When layered hexagonal AlN alloyed with Ca and Ge (25% and 25% of the cation sublattice, respectively), flat layers imposed (σ = 0, single SQS configuration, Al24Ca12Ge12N48) is calculated with DFT-PBEsol (remark: not checked against measurements), the lattice constant a is 3.475 Å and the lattice constant c is 4.416 Å.
When polar orthorhombic (Pca21) ZrO2 with Sc on 12.5% of the cation sites and W on 6.25% of the cation sites (stress-free, one quasi-random Zr26Sc4W2O64 cell) is calculated with DFT-PBEsol (remark: not checked against measurements), the lattice constant a is 5.250 Å, the lattice constant b is 5.030 Å and the lattice constant c is 5.057 Å.